Compound, Case, Functional, Remark, Result
the gas-phase ligand exchange RhCl(CO)2 + AlI3 → RhI(CO)2 + AlClI2, -, ωB97X-D3(BJ), -, Rh-I distance (new bond in the first product) 2.53 Å; Rh-I Mayer bond order (new bond in the first product) 0.92; Hirshfeld charge on the Rh in the first product 0.21 e
the gas-phase ligand exchange RhCl(PF3)2 + AlI3 → RhI(PF3)2 + AlClI2, -, ωB97X-D3(BJ), -, Rh-I distance (new bond in the first product) 2.54 Å; Rh-I Mayer bond order (new bond in the first product) 0.95; Hirshfeld charge on the Rh in the first product 0.08 e
gaseous RhI3, name: rhodium triiodide, ωB97X-D3(BJ), a ground state's spin is unsure, Rh-I distance (center to ligand) 2.448 Å; smallest I-Rh-I angle 96 degrees; largest I-Rh-I angle 97 degrees